Simulation summary

HISS gives O interstitial near the amorphous HfO₂/amorphous In₃GaZn₂O₈ interface (1.8 Å into the amorphous In3GaZn2O8 from interface 1, bonded to 1 Hf + 1 In + 1 O at charge +2, bonded to 2 Hf + 1 Zn at charge -2) (remark: one site in one model; shallow levels aren't counted; its depth differs with its charge) a stable charge state at the VBM of amorphous In₃GaZn₂O₈ of 1 e and a q at E_F = E_CBM of amorphous In₃GaZn₂O₈ of -2 e.